Simulation summary

hydroxylated α-Al2O3(0001), with 15.3 bridging OH per nm², reaction O-Al(iBu)2* + H2O → O-Al(iBu)(OH)* + isobutane (co-reactant's ligand exchange; following O-H* + Al(iBu)3 → O-Al(iBu)2* + isobutane; the grafted Al is bonded to one O and one OH of the surface), 1.37 nm² cell / r2SCAN+rVV10 (remark: not checked against measurements) / energy of adsorption of the unreacted species (exothermic taken as negative): -0.75 eV / reaction energy from separated reactants to separated products: -1.77 eV / reaction energy ΔE from non-interacting reactants to adsorbed products, desorption not included: -2.21 eV / desorption energy of the gas-phase product: 0.45 eV